First-principles data

NaInO2 in R-3m, No. 166, under uniaxial strain of +1% in the [11-20] direction / PBEsol / lattice parameter c: 16.35 angstrom / mass per unit volume: 5.632 g/cm3 / average distance from each atom to its closest neighbor: 2.260 angstrom / shortest bond length from In to its first coordination sphere: 2.204 angstrom / longest center-to-vertex distance in the In coordination polyhedron: 2.218 angstrom / mean transverse strain ε_trans: -0.255 %; vs experiment: unstrained NaInO2 (CsCl2I type, R-3m): a = 3.235, c = 16.35 Å
CdPbO2 in P4mm, No. 99 / rev-vdW-DF2 (remark: doubtful) / lattice parameter c: 3.926 angstrom
CdSnO2 in P4mm, No. 99 / PBE+D3(BJ) (remark: doubtful) / lattice parameter c: 4.326 angstrom
ordered Cd0.5Mg0.5SnO3 in R3, No. 146, +1.2% (11-20) biaxial strain / PBE / lattice parameter c: 14.82 angstrom / mass per unit volume: 6.127 g/cm3 / average distance from each atom to its closest neighbor: 2.094 angstrom / shortest bond length from O to its first coordination sphere: 2.065 angstrom / longest center-to-vertex distance in the O coordination polyhedron: 2.283 angstrom / lattice strain Δd/d0 of the (11-20) planes: -0.896 %